Calculated properties

| Compound | Space group | System | Theory | Remark | Defect formation energy [eV] |
|---|---|---|---|---|---|
| rhombohedral AlLiO₆Sn₂ | R3 | neutral Li vacancy (V_{Li}), 40-atom cell, from the pure elements | PBE+D3 | doubtful: it includes the strain energy of another functional's geometry | 5.84 |